Simulation summary

Compound, Functional, Formation enthalpy [eV per atom]
G-phase Nb6Ni16Ge7, r2SCAN, -0.38